First-principles data

Formula	Space group	Case	lab value	Method	Calculated band gap [eV]
Cd2PbHgSTe3	Pm	-	-	DD-r2SCANH+SOC	1.05
Ba3Ca4O7	Immm	-	-	SCAN0	4.78
Cs2Sr2AsBi	P4mm	-	-	DD-PBE0	1.68
PtAuGa	P63/mmc	at the lattice parameters of PtNiGa	-	rev-vdW-DF2	0.00
CaAg2SiSeS3	P1	-	-	r2SCAN	0.85
AlBP2	P3m1	uniaxial strain ε = +0.5% along [1-100]	-	PBE0-1/3	2.34
MnFe2ZnN	P4/mmm	-	-	PBEsol	0.00
zircon-type HfSiO4	-	+2% isotropic strain within the (100) plane	unstrained HfSiO4 (amorphous): band gap 6.0 eV	r2SCAN	5.84